We ran HSE06 on Mo_W–H_ad complex in free-standing monolayer 2H-WSe2 and found that its most stable charge with Fermi level in mid gap is 0.00 e, its highest stable charge is 1 e and its lowest stable charge is -1 e.
We ran RPBE//r2SCAN+rVV10 on the initially bare rutile TiO2(110) surface at HF coverage of 1.7 nm⁻² (lateral cell area of 1.15 nm²) (remark: a rebuilt layer, which a real surface needn't reach; sensitive to the slab's thickness) and found that its shift of the vacuum level from the unmodified surface (against the potential deep in the slab) is 0.04 eV.
We ran detailed balance with unit sticking on RPBE//rev-vdW-DF2 on adsorbed MoOCl4 on silicon-terminated MoSi2(10-11) (hexagonal polymorph) (remark: the same calculation in rev-vdW-DF2 missed its lab check on binding energies) and found that its log10 of the desorption rate constant in s⁻¹ (200 °C) is 4.3, its log10 of the desorption rate constant in s⁻¹ (300 °C) is 6.7 and its log10 of the desorption rate constant in s⁻¹ (400 °C) is 8.4.
We ran r²SCAN on an In atom (bonded to 5 O and 1 H; to 5 O without the defect; 2.29 Å from the defect) at an O vacancy holding one H (charge +1; as H on metal; the missing O was bonded to 4 In; nearest metals In at 2.0 Å, In at 2.3 Å, In at 2.4 Å, In at 2.4 Å and In at 3.4 Å) in amorphous oxide with a metal composition of In:Ga:Zn = 3:1:2 (remark: such values missed their lab check, which had only other elements; a learned potential made the glass; the structure isn't a minimum in HSE06; includes a lasting rearrangement of the glass) and found that its quadrupole coupling C_Q of ¹¹⁵In is -169 MHz and its field-gradient asymmetry η is 0.39.